We ran PBEsol on HSE06 geometries on a N atom occupying a C lattice site complexed with an interstitial O atom (N$_\text{C}$–O$_\text{i}$) in 4H-carborundum (4H, C(k) site, q = 0, S = 1/2, approx. Cs symmetry) (remark: this charge is never the stable one) and found that its total spin-up minus spin-down population of the C atoms is 0.28 electrons, its total spin-up minus spin-down population of the N atoms is 0.05 electrons, its total spin-up minus spin-down population of the O atoms is 0.01 electrons and its total spin-up minus spin-down population of the Si atoms is 0.66 electrons.